Calculated properties

crystal & system & theory & remark & result \\
\hline
reaction HCl* → Cl* + H* on Si-terminated tetragonal MoSi2(112) precovered with 3.2 CH per nm² & A = 1.24 nm² & rev-vdW-DF2 & this method missed its lab check on clean surfaces' barriers; any barrier to entering the layer is left out & E$_{TS}$ − E(gas-phase reactant) -0.26 eV \\
wurtzite Al0.67Sc0.33N with Mg on 4.17% of the cation sites and Hf on 4.17% of the cation sites & stress-free, one quasi-random Al28Sc16Hf2Mg2N48 cell & r2SCAN & the same calculation in r2SCAN+rVV10 missed its lab check & ε$_∞$,⊥ 5.06; ε$_{zz}$^∞ (z ∥ c) 5.33 \\
low-density non-crystalline InGaZnO$_4$ (mass density 5.53 g/cm³) & O atom (of those within 4 Å) whose 1s level changes most at interstitial H (charge -1) & r²SCAN ΔSCF & not checked against measurements; a learned potential made the glass; without the cell's charged background, about 0.2 eV higher per unit of positive charge; some sites include a lasting rearrangement of the glass; most sites probably have a lower form & mean O 1s core-level binding-energy shift over 31 sites (relative to the O mean in the defect-free film) -0.41 eV; O 1s BE shift vs. the defect-free film's O mean (lowest of 31 sites) -1.10 eV; shift in O 1s core-electron binding energy (ΔCEBE) from the O average of the film without defects, maximum of 31 sites 0.19 eV; O 1s XPS binding energy shift from the oxygen average of the defect-free film, mean of the 3 sites coordinated to 1 Ga and 2 Zn -0.39 eV; O 1s XPS binding energy shift from the oxygen average of the defect-free film, mean of the 4 sites coordinated to 2 In and 1 Ga -0.49 eV; O 1s core-level shift (CLS) averaged over the 4 sites with 2 In, 1 Ga and 1 Zn as bonded neighbours, referenced to the mean O binding energy in the defect-free film -0.06 eV \\
freestanding (101)-oriented HfO$_2$ thin film 8 cation layers thick, cut from the ferroelectric orthorhombic Pca2_1 phase & polarization along c, 2 F⁻ adsorbed on the positive surface and 2 O replaced by F on the negative surface per 36 Å² cell & r²SCAN+rVV10 & not checked against measurements; it may have no barrier to the lower form; only metastable & d_7,8 (cation layers numbered from the P+ surface) 1.735 angstrom \\
the gas-phase ion-pair formation e⁻ + Sb(iPr)Cl2 → Sb(iPr)Cl⁺ + Cl⁻ + e⁻ & - & B2GP-PLYP-D3(BJ)//ωB97X-D3(BJ) & not checked against measurements & thermodynamic threshold energy at 0 K 7.62 eV \\
cubic yttrium oxide & V$_\text{O}$–N$_\text{O}$ pair, net charge -1 e & r2SCAN & such values missed their lab check, which had only other elements & initial-state Y 3d ΔBE referenced to the defect-free host (1 atom, distance to defect center 1.8 Å, algebraic minimum over 2 nonequivalent sites at that distance) -0.70 eV; initial-state Y 3d core-level shift (CLS, binding-energy scale) from pristine bulk for one atom in the shell 1.8 Å from the defect center, higher in value of the shell's 2 site classes -0.63 eV; initial-state Y 3d core-level binding energy shift relative to the pristine crystal for an atom 3.0 Å from the defect center -0.29 eV; initial-state Y 3d core-level binding energy shift relative to the pristine crystal for an atom 3.1 Å from the defect center -0.53 eV; initial-state Y 3d core-level binding energy shift relative to the pristine crystal for an atom 3.4 Å from the defect center -0.16 eV; initial-state Y 3d core-level binding energy shift relative to the pristine crystal for an atom 3.5 Å from the defect center -0.59 eV \\
NH$_2$/NH-terminated amorphous Si$_3$N$_4$ (4.3 NH$_2$/nm², 4.3 NH/nm²) & bis(cyclopentadienyl)ruthenium adsorbed on a full inhibitor layer of acetic acid (bound by AcOH + NH2* → C2H3O2* + NH3; 4.3 per nm²), less one molecule per cell,, supercell area of 1.16 nm² & ωB97M-V//r²SCAN+rVV10 & not checked against measurements; one patch of a glass that a learned potential made; the slab has a lower form & molecular ΔE$_{ads}$ (negative for binding) -0.98 eV \\
HCl-modified H-Si(111) (originally one H on each top Si, 2.6 HCl/nm² added) & recoil ejection of Cl from the surface, T = 0 K, cell area A = 1.15 nm², outward recoil ⊥ surface, outermost Cl bound to 1 surface Si & r²SCAN molecular dynamics & this method missed its lab check on differences between elements' cohesive energies & threshold recoil energy (at which the Cl leaves as Cl3Si) 3.90 eV \\
α-cristobalite SiO$_2$(101) with 4.9 single Si-OH groups per nm² & etch step (*O)2Si(OH)2 + H3PO4(g) → (*O)Si(OH)2(OPO(OH)2) + *OH (H3PO4 breaking the Si-O back bond; once the site has reacted with 1 H2O), cell area 1.63 nm² & r²SCAN+rVV10 & - & new Si–O bond length in the product 1.64 angstrom; new O–H bond length in the product 0.99 angstrom \\
the gas-phase reaction RhBr3 + SiH4 → RhHBr2 + SiH3Br & - & ωB97M(2)//PBE0-D3(BJ) & not checked against measurements; a ground state's spin is unsure & ΔH(298 K) of reaction -48.0 kJ mol⁻¹ \\
reaction Ru(chd)(CO)3* + O* → Ru(cyclo[CH2CHCHCHCHCH])(CO)3* + OH* on Ru(10-15) & chd: 1,3-cyclohexadiene & r²SCAN+rVV10//rev-vdW-DF2 & this method puts whole depositions too far uphill & reaction energy for separately adsorbed reactants and products -0.84 eV \\
interstitial nitrogen impurity at the Σ9 (114)[1$\bar{1}$0] symmetric tilt grain boundary in body-centred cubic molybdenum & one N per 0.21 nm² of grain boundary, 0 K tensile test along the boundary normal without Poisson contraction, 36-site bicrystal, smallest width 4.5 Å, boundary separation 14 Å, strain referenced to the pristine bicrystal length, tensile positive & RPBE & - & stress along the loading direction at 12% strain 18.7 GPa \\